DFT results

At the LAK level, Li3TaS3Te [R3m] shows an orientationally averaged effective hole mass (harmonic average) of 1.886 m0.

According to r2SCAN, Mg2CdZn3Te6 [No. 156] has an orientationally averaged effective hole mass (harmonic average) of 0.378 m0.

At the rVV10 level, W4S2TeSe5 [Cm] (remark: doubtful: it relaxed to a cell whose proportions differ from the given one's by over 8%) shows an orientationally averaged effective hole mass (harmonic average) of 0.901 m0, an isotropic shear modulus μ (Hill approximation) of 33.88 GPa, a VRH-averaged elastic modulus E of 83.27 GPa, an ω_max(Γ) of the simulation cell of 388.5 cm⁻¹, an enthalpy of mixing ΔH_mix from the P3m1 end members W2STe3 and W2SSe3 of 7.561 meV atom⁻¹ and a Poisson's ratio (Hill) of 0.229.

At the PBEsol level, Cs2SnCl4IBr [No. 107] shows an orientationally averaged effective hole mass (harmonic average) of 1.036 m0, an isotropic shear modulus μ (Hill approximation) of 5.98 GPa, a VRH-averaged elastic modulus E of 15.17 GPa, an ω_max(Γ) of the simulation cell of 278.8 cm⁻¹, an enthalpy of mixing ΔH_mix from the I4/mmm end members Cs2SnCl4Br2 and Cs2SnCl4I2 of 2.485 meV atom⁻¹ and a Poisson's ratio (Hill) of 0.269.

According to LDA, AgH4MoNO4 [No. 82] (remark: doubtful) has an orientationally averaged effective hole mass (harmonic average) of 5.939 m0.

According to PBEsol, HgGaAlTe2Se2 [No. 5] has an orientationally averaged effective hole mass (harmonic average) of 0.219 m0, an isotropic shear modulus μ (Hill approximation) of 18.52 GPa, a VRH-averaged elastic modulus E of 46.94 GPa, an ω_max(Γ) of the simulation cell of 341.5 cm⁻¹, an enthalpy of mixing ΔH_mix from the I-4 end members HgGaAlTe4 and HgGaAlSe4 of 7.953 meV atom⁻¹ and a Poisson's ratio (Hill) of 0.267.

According to GFN1-xTB (tight binding), ordered Zr0.5Ti0.5SeS2 [No. 6] (remark: doubtful: it relaxed to a cell whose proportions differ from the given one's by over 8%) has an orientationally averaged effective hole mass (harmonic average) of 0.628 m0 and an ω_max(Γ) of the simulation cell of 515.1 cm⁻¹.

At the PBEsol level, CdMg3SeTe3 [Amm2] shows an orientationally averaged effective hole mass (harmonic average) of 0.386 m0, an isotropic shear modulus μ (Hill approximation) of 12.68 GPa, a VRH-averaged elastic modulus E of 34.39 GPa, a Poisson's ratio (Hill) of 0.356 and a polycrystalline longitudinal sound velocity of 3.663 km s⁻¹.

According to PBEsol, Ga2Al5P7 [No. 160] has an orientationally averaged effective hole mass (harmonic average) of 0.344 m0, an isotropic shear modulus μ (Hill approximation) of 47.60 GPa, a VRH-averaged elastic modulus E of 120.6 GPa, a C11 of 158.9 GPa and a C12 of 54.89 GPa.

At the PBEsol level, InGaAlAs3 [Imm2] shows an orientationally averaged effective hole mass (harmonic average) of 0.092 m0, an isotropic shear modulus μ (Hill approximation) of 35.14 GPa, a VRH-averaged elastic modulus E of 89.36 GPa, a Poisson's ratio (Hill) of 0.272 and a H_V (empirical estimate) of 5.306 GPa.

According to LDA, SrHOBr [No. 186] has an orientationally averaged effective hole mass (harmonic average) of 1.246 m0.

At the r2SCAN level, Sc2InBN4 [R3m] shows an orientationally averaged effective hole mass (harmonic average) of 0.610 m0.

At the MVS level, CdGaSbTe [No. 160] shows an orientationally averaged effective hole mass (harmonic average) of 0.200 m0.

According to r2SCAN, CaGa2O4 [No. 63] has an orientationally averaged effective hole mass (harmonic average) of 1.221 m0.

According to r2SCAN, CaThF6 [No. 225] (remark: doubtful) has an orientationally averaged effective hole mass (harmonic average) of 2.015 m0.

According to r2SCAN+SOC, Zn3Si2GeP6 [No. 5] has an orientationally averaged effective hole mass (harmonic average) of 0.273 m0 and an enthalpy of mixing ΔH_mix from the P-4m2 end members ZnGeP2 and ZnSiP2 of -0.536 meV atom⁻¹.

At the LDA level, MgBe3Se4 [P-43m] shows an orientationally averaged effective hole mass (harmonic average) of 0.425 m0, an isotropic shear modulus μ (Hill approximation) of 35.91 GPa, a VRH-averaged elastic modulus E of 92.64 GPa, an ω_max(Γ) of the simulation cell of 549.4 cm⁻¹, an enthalpy of mixing ΔH_mix from the F-43m end members MgSe and BeSe of 73.66 meV atom⁻¹ and a Poisson's ratio (Hill) of 0.290.

According to LDA, In2S2Te [No. 109] (remark: doubtful) has an orientationally averaged effective hole mass (harmonic average) of 0.492 m0.

At the r2SCAN level, Al4P3N [No. 160] shows an orientationally averaged effective hole mass (harmonic average) of 0.407 m0.

At the TASK level, FrScO2 [No. 122] shows an orientationally averaged effective hole mass (harmonic average) of 1.770 m0.

At the AM05 level, ZrSi5N8 [No. 166] shows an orientationally averaged effective hole mass (harmonic average) of 0.638 m0.

According to PBEsol, ordered LiMgAs0.5P0.5 [No. 115] (1/1 SL) has an orientationally averaged effective hole mass (harmonic average) of 0.325 m0, an isotropic shear modulus μ (Hill approximation) of 40.32 GPa, a VRH-averaged elastic modulus E of 96.32 GPa, a Poisson's ratio (Hill) of 0.194, a polycrystalline longitudinal sound velocity of 6.504 km s⁻¹ and a speed of sound (shear waves, polycrystal) of 4.006 km s⁻¹.

At the PBEsol level, Li2LaGaO4 [No. 121] shows an orientationally averaged effective hole mass (harmonic average) of 1.741 m0, an isotropic shear modulus μ (Hill approximation) of 49.91 GPa, a VRH-averaged elastic modulus E of 131.0 GPa, a C11 of 236.9 GPa and a C12 of 78.15 GPa.

According to r2SCAN, MgGa2SeS2Te [No. 1] (remark: doubtful) has an orientationally averaged effective hole mass (harmonic average) of 0.474 m0.

According to AM05, MgTeO4 [No. 82] (remark: doubtful) has an orientationally averaged effective hole mass (harmonic average) of 7.629 m0.

At the PBEsol level, Ba2ZrPdO6 [No. 225] (remark: doubtful) shows an orientationally averaged effective hole mass (harmonic average) of 2.421 m0.

At the LDA level, ordered Ga0.25Sc0.5Al0.25N [No. 47] (remark: doubtful: the gap is so narrow that the bands may be inverted) shows an orientationally averaged effective hole mass (harmonic average) of 0.280 m0.

At the LDA level, CsLi2Bi [No. 59] (remark: doubtful: the gap is so narrow that the bands may be inverted) shows an orientationally averaged effective hole mass (harmonic average) of 0.168 m0.

At the WC level, ordered MgAl0.5Ga1.5O4 [No. 8] (remark: doubtful) shows an orientationally averaged effective hole mass (harmonic average) of 1.666 m0.

According to AM05, CdZn3Sn2O8 [R-3m] has an orientationally averaged effective hole mass (harmonic average) of 1.470 m0.

According to PBEsol, Be2CdZnTe2Se2 [Pmm2] has an orientationally averaged effective hole mass (harmonic average) of 0.242 m0, an isotropic shear modulus μ (Hill approximation) of 28.44 GPa, a VRH-averaged elastic modulus E of 73.45 GPa, a Poisson's ratio (Hill) of 0.291 and a polycrystalline longitudinal sound velocity of 4.230 km s⁻¹.

At the LDA level, LiLuPtSn [No. 216] shows an orientationally averaged effective hole mass (harmonic average) of 0.257 m0, an isotropic shear modulus μ (Hill approximation) of 63.70 GPa, a VRH-averaged elastic modulus E of 162.4 GPa, a C11 of 170.8 GPa and a C12 of 94.83 GPa.